Computed values

When rutile-structured TiO2 with Ti-site Si substitution (1 in 8 f.u.) (C2/m film in (001) orientation, epitaxial strain η = 0%, ideal rutile axes labeled so that a ≤ b) is calculated with GGA-PBEsol (remark: the same calculation in r2SCAN+rVV10 missed its lab check; r2SCAN+rVV10 missed a lab check of how strain shifts anatase's soft mode; undoped rutile TiO2 comes out much too soft), the soft-mode frequency along a is 79 cm-1, the soft-mode frequency along b is 79 cm-1, the soft-mode frequency along c is 114 cm-1, the soft-mode share of the ionic permittivity along a is 0.13, the soft-mode share of the ionic permittivity along b is 0.13 and the soft-mode share of the ionic permittivity along c is 0.48. When the perovskite polymorph of SrZrO3 (epitaxial (001) film, in-plane biaxial strain of +2%, orthorhombic Pnma, pseudocubic cell with a ≤ b) is calculated with GGA-PBEsol (remark: the same calculation in r2SCAN+rVV10 missed its lab check; r2SCAN+rVV10 missed a lab check of how strain shifts anatase's soft mode), the soft-mode frequency along a is 115 cm-1, the soft-mode frequency along b is 115 cm-1, the soft-mode frequency along c is 109 cm-1, the soft-mode share of the ionic permittivity along a is 0.32, the soft-mode share of the ionic permittivity along b is 0.32 and the soft-mode share of the ionic permittivity along c is 0.17. When an anatase TiO2 supercell of 8 formula units with 1 Ti replaced by Al and 1 H added interstitially (lowest-energy config. found, stress σ = 0, s.g. P1, ideal anatase axes a ≤ b) is calculated with LDA (remark: the same calculation in r2SCAN+rVV10 missed its lab check), the soft-mode frequency along a is 205 cm-1, the soft-mode frequency along b is 251 cm-1, the soft-mode frequency along c is 351 cm-1, the soft-mode share of the ionic permittivity along a is 0.11, the soft-mode share of the ionic permittivity along b is 0.17 and the soft-mode share of the ionic permittivity along c is 0.17. When Sr3Ti2O7:Ba (Ruddlesden-Popper structure, 4 Ba in place of Sr per 2 f.u.) (lowest arrangement found, stress-free, space group I4/mmm, the ideal Ruddlesden-Popper cell's axes a ≤ b) is calculated with LDA (remark: the same calculation in r2SCAN+rVV10 missed its lab check; functionals disagree on whether it's polar), the soft-mode frequency along a is 36 cm-1, the soft-mode frequency along b is 36 cm-1, the soft-mode frequency along c is 172 cm-1, the soft-mode share of the ionic permittivity along a is 0.55, the soft-mode share of the ionic permittivity along b is 0.55 and the soft-mode share of the ionic permittivity along c is 0.41. We ran LDA on anatase (TiO2)_8 containing 1 substitutional Sn at Ti positions (epitaxial (001) film at 0% misfit strain, P-42m symmetry, axes referred to the undistorted anatase cell, a ≤ b) (remark: the same calculation in r2SCAN+rVV10 missed its lab check; r2SCAN+rVV10 missed a lab check of how strain shifts anatase's soft mode) and found that its soft-mode frequency along a is 132 cm-1, its soft-mode frequency along b is 132 cm-1, its soft-mode frequency along c is 310 cm-1, its soft-mode share of the ionic permittivity along a is 0.14, its soft-mode share of the ionic permittivity along b is 0.14 and its soft-mode share of the ionic permittivity along c is 0.35. We ran GGA-PBEsol on the perovskite polymorph of LaAlO3 ((001) film at +3% biaxial strain, space group Imma, pseudocubic axes a ≤ b) (remark: the same calculation in r2SCAN+rVV10 missed its lab check; r2SCAN+rVV10 missed a lab check of how strain shifts anatase's soft mode) and found that its soft-mode frequency along a is 132 cm-1, its soft-mode frequency along b is 132 cm-1, its soft-mode frequency along c is 166 cm-1, its soft-mode share of the ionic permittivity along a is 0.52, its soft-mode share of the ionic permittivity along b is 0.52 and its soft-mode share of the ionic permittivity along c is 0.80. We ran GGA-PBEsol on a perovskite-type SrTiO3/LaAlO3 superlattice with (111) interfaces ((m, n) = (1, 1) cation planes, stress σ = 0, SG I-4, pc axes a ≤ b ≤ c) (remark: the same calculation in r2SCAN+rVV10 missed its lab check; its symmetry isn't settled; omits the quantum motion that keeps real SrTiO3 non-polar) and found that its soft-mode frequency along a is 20 cm-1, its soft-mode frequency along b is 20 cm-1, its soft-mode frequency along c is 143 cm-1, its soft-mode share of the ionic permittivity along a is 0.66, its soft-mode share of the ionic permittivity along b is 0.66 and its soft-mode share of the ionic permittivity along c is 0.20. When TiO2:Al (rutile, 2 Al_Ti + 1 V_O in 8 f.u.) (lowest-energy configuration found, (101) film under -2% biaxial strain, space group P1, ideal rutile axes) is calculated with GGA-PBEsol (remark: the same calculation in r2SCAN+rVV10 missed its lab check; r2SCAN+rVV10 missed a lab check of how strain shifts anatase's soft mode; undoped rutile TiO2 comes out much too soft), the soft-mode frequency along a is 148 cm-1, the soft-mode frequency along b is 264 cm-1, the soft-mode frequency along c is 123 cm-1, the soft-mode share of the ionic permittivity along a is 0.10, the soft-mode share of the ionic permittivity along b is 0.12 and the soft-mode share of the ionic permittivity along c is 0.12. We ran r2SCAN+rVV10 on rutile TiO2 with 2 Ga for Ti and 2 Sb for Ti in 8 formula units (lowest arrangement found, stress-free, space group Cmmm, the ideal rutile cell's axes a ≤ b) (remark: this method missed its lab check; undoped rutile TiO2 comes out much too soft) and found that its soft-mode frequency along a is 166 cm-1, its soft-mode frequency along b is 166 cm-1, its soft-mode frequency along c is 118 cm-1, its soft-mode share of the ionic permittivity along a is 0.11, its soft-mode share of the ionic permittivity along b is 0.11 and its soft-mode share of the ionic permittivity along c is 0.70. We ran r2SCAN+rVV10 on the layered Ruddlesden-Popper perovskite Ca2TiO4 (stress-free, space group Pbca, the ideal Ruddlesden-Popper cell's axes a ≤ b) (remark: this method missed its lab check) and found that its soft-mode frequency along a is 116 cm-1, its soft-mode frequency along b is 116 cm-1, its soft-mode frequency along c is 268 cm-1, its soft-mode share of the ionic permittivity along a is 0.38, its soft-mode share of the ionic permittivity along b is 0.38 and its soft-mode share of the ionic permittivity along c is 0.11. We ran r2SCAN+rVV10 on rutile TiO2 with 1 Al for Ti and 1 F for O in 8 formula units (lowest arrangement found, (001) film at 0% biaxial strain, space group Cm, the ideal rutile cell's axes a ≤ b) (remark: this method missed its lab check; r2SCAN+rVV10 missed a lab check of how strain shifts anatase's soft mode; undoped rutile TiO2 comes out much too soft) and found that its soft-mode frequency along a is 99 cm-1, its soft-mode frequency along b is 99 cm-1, its soft-mode frequency along c is 119 cm-1, its soft-mode share of the ionic permittivity along a is 0.14, its soft-mode share of the ionic permittivity along b is 0.14 and its soft-mode share of the ionic permittivity along c is 0.64. We ran r2SCAN+rVV10 on MgO:Be (rock salt, 1 Be_Mg in 16 f.u.) ((111) epitaxial film at a biaxial misfit strain of 0%, R3m phase, pseudocubic axes chosen so that a ≤ b ≤ c) (remark: this method missed its lab check; r2SCAN+rVV10 missed a lab check of how strain shifts anatase's soft mode) and found that its soft-mode frequency along a is 414 cm-1, its soft-mode frequency along b is 414 cm-1, its soft-mode frequency along c is 414 cm-1, its soft-mode share of the ionic permittivity along a is 0.20, its soft-mode share of the ionic permittivity along b is 0.28 and its soft-mode share of the ionic permittivity along c is 0.20. We ran LDA on rutile TiO2 codoped with 1 Y_Ti and 1 Ta_Ti per 8 f.u. (lowest-energy arrangement identified, zero stress, space group Cm (No. 8), axes of the ideal rutile cell with a ≤ b) (remark: the same calculation in r2SCAN+rVV10 missed its lab check; the cell is polar, so this may be a frozen ferroelectric's response; undoped rutile TiO2 comes out much too soft) and found that its soft-mode frequency along a is 48 cm-1, its soft-mode frequency along b is 48 cm-1, its soft-mode frequency along c is 95 cm-1, its soft-mode share of the ionic permittivity along a is 0.18, its soft-mode share of the ionic permittivity along b is 0.18 and its soft-mode share of the ionic permittivity along c is 0.43. When Ruddlesden-Popper Sr2HfO4 ((001) film at 0% biaxial strain, space group P42/ncm, the ideal Ruddlesden-Popper cell's axes a ≤ b) is calculated with GGA-PBEsol (remark: the same calculation in r2SCAN+rVV10 missed its lab check; r2SCAN+rVV10 missed a lab check of how strain shifts anatase's soft mode), the soft-mode frequency along a is 131 cm-1, the soft-mode frequency along b is 131 cm-1, the soft-mode frequency along c is 156 cm-1, the soft-mode share of the ionic permittivity along a is 0.12, the soft-mode share of the ionic permittivity along b is 0.12 and the soft-mode share of the ionic permittivity along c is 0.23. We ran GGA-PBEsol on anatase TiO2 with 3 Ge for Ti in 8 formula units (one quasi-random cell, stress-free, space group P2, the ideal anatase cell's axes a ≤ b) (remark: the same calculation in r2SCAN+rVV10 missed its lab check) and found that its soft-mode frequency along a is 192 cm-1, its soft-mode frequency along b is 192 cm-1, its soft-mode frequency along c is 308 cm-1, its soft-mode share of the ionic permittivity along a is 0.13, its soft-mode share of the ionic permittivity along b is 0.13 and its soft-mode share of the ionic permittivity along c is 0.14. We ran GGA-PBEsol on rutile-structured TiO2 with Ti-site Ge substitution (1 in 8 f.u.) (C2/m film in (001) orientation, epitaxial strain η = -2%, ideal rutile axes labeled so that a ≤ b) (remark: the same calculation in r2SCAN+rVV10 missed its lab check; r2SCAN+rVV10 missed a lab check of how strain shifts anatase's soft mode; undoped rutile TiO2 comes out much too soft) and found that its soft-mode frequency along a is 80 cm-1, its soft-mode frequency along b is 80 cm-1, its soft-mode frequency along c is 102 cm-1, its soft-mode share of the ionic permittivity along a is 0.19, its soft-mode share of the ionic permittivity along b is 0.19 and its soft-mode share of the ionic permittivity along c is 0.39. We ran LDA on rutile TiO2 codoped with 4 In_Ti and 4 Ta_Ti per 8 f.u. (minimum-energy configuration among those sampled, fully optimized, P-421m symmetry, axes as in undistorted rutile, ordered a ≤ b) (remark: the same calculation in r2SCAN+rVV10 missed its lab check; undoped rutile TiO2 comes out much too soft) and found that its soft-mode frequency along a is 194 cm-1, its soft-mode frequency along b is 194 cm-1, its soft-mode frequency along c is 243 cm-1, its soft-mode share of the ionic permittivity along a is 0.73, its soft-mode share of the ionic permittivity along b is 0.73 and its soft-mode share of the ionic permittivity along c is 0.10. We ran LDA on TiO2:Al (rutile, 2 Al_Ti + 1 V_O in 8 f.u.) (lowest-energy configuration found, (110) film epitaxially strained to IrO2, space group Cm, axes of the ideal rutile cell with a ≤ b) (remark: the same calculation in r2SCAN+rVV10 missed its lab check; the cell is polar, so this may be a frozen ferroelectric's response; r2SCAN+rVV10 missed a lab check of how strain shifts anatase's soft mode; undoped rutile TiO2 comes out much too soft) and found that its soft-mode frequency along a is 49 cm-1, its soft-mode frequency along b is 49 cm-1, its soft-mode frequency along c is 181 cm-1, its soft-mode share of the ionic permittivity along a is 0.11, its soft-mode share of the ionic permittivity along b is 0.11 and its soft-mode share of the ionic permittivity along c is 0.40. When perovskite SrTiO3 with 1 Ga for Ti and 1 Nb for Ti in 8 formula units (lowest arrangement found, stress-free, space group P1, pseudocubic axes a ≤ b ≤ c) is calculated with r2SCAN+rVV10 (remark: this method missed its lab check; the cell is polar, so this may be a frozen ferroelectric's response; omits the quantum motion that keeps real SrTiO3 non-polar), the soft-mode frequency along a is 119 cm-1, the soft-mode frequency along b is 122 cm-1, the soft-mode frequency along c is 37 cm-1, the soft-mode share of the ionic permittivity along a is 0.13, the soft-mode share of the ionic permittivity along b is 0.36 and the soft-mode share of the ionic permittivity along c is 0.32. When the layered Ruddlesden-Popper perovskite Sr3Zr2O7 ((001) film at +2% biaxial strain, space group Cmc21, the ideal Ruddlesden-Popper cell's axes a ≤ b) is calculated with LDA (remark: the same calculation in r2SCAN+rVV10 missed its lab check; r2SCAN+rVV10 missed a lab check of how strain shifts anatase's soft mode), the soft-mode frequency along a is 127 cm-1, the soft-mode frequency along b is 127 cm-1, the soft-mode frequency along c is 153 cm-1, the soft-mode share of the ionic permittivity along a is 0.22, the soft-mode share of the ionic permittivity along b is 0.22 and the soft-mode share of the ionic permittivity along c is 0.23. When the perovskite polymorph of CaTiO3 ((001) layer strained to match the SrVO3 lattice in plane, P21/m symmetry, referred to pseudocubic axes a ≤ b) is calculated with LDA (remark: the same calculation in r2SCAN+rVV10 missed its lab check; r2SCAN+rVV10 missed a lab check of how strain shifts anatase's soft mode), the soft-mode frequency along a is 98 cm-1, the soft-mode frequency along b is 86 cm-1, the soft-mode frequency along c is 118 cm-1, the soft-mode share of the ionic permittivity along a is 0.88, the soft-mode share of the ionic permittivity along b is 0.68 and the soft-mode share of the ionic permittivity along c is 0.79. We ran LDA on rutile TiO2 codoped with 2 Sc_Ti and 1 W_Ti per 8 f.u. (Imm2 symmetry, lowest in energy of the configurations tested, relaxed at zero stress, axes as in ideal rutile (a ≤ b)) (remark: the same calculation in r2SCAN+rVV10 missed its lab check; the cell is polar, so this may be a frozen ferroelectric's response; undoped rutile TiO2 comes out much too soft) and found that its soft-mode frequency along a is 129 cm-1, its soft-mode frequency along b is 129 cm-1, its soft-mode frequency along c is 106 cm-1, its soft-mode share of the ionic permittivity along a is 0.14, its soft-mode share of the ionic permittivity along b is 0.14 and its soft-mode share of the ionic permittivity along c is 0.18. We ran LDA on (Ga, H) co-doped rutile TiO2 (2 Ti-site Ga and 2 interstitial H in 8 f.u.) (most stable of the configurations tested, unstressed P1 structure, axes as in ideal rutile with a ≤ b) (remark: the same calculation in r2SCAN+rVV10 missed its lab check; undoped rutile TiO2 comes out much too soft) and found that its soft-mode frequency along a is 93 cm-1, its soft-mode frequency along b is 101 cm-1, its soft-mode frequency along c is 119 cm-1, its soft-mode share of the ionic permittivity along a is 0.15, its soft-mode share of the ionic permittivity along b is 0.34 and its soft-mode share of the ionic permittivity along c is 0.16. We ran GGA-PBEsol on anatase-type TiO2 doped with 2 Ti-site In and 2 O-site Cl per 8 formula units (configuration: lowest energy found, stress: zero, space group: Cm, axes: ideal anatase with a ≤ b) (remark: the same calculation in r2SCAN+rVV10 missed its lab check; the anatase cell is probably only metastable) and found that its soft-mode frequency along a is 264 cm-1, its soft-mode frequency along b is 63 cm-1, its soft-mode frequency along c is 334 cm-1, its soft-mode share of the ionic permittivity along a is 0.26, its soft-mode share of the ionic permittivity along b is 0.20 and its soft-mode share of the ionic permittivity along c is 0.23.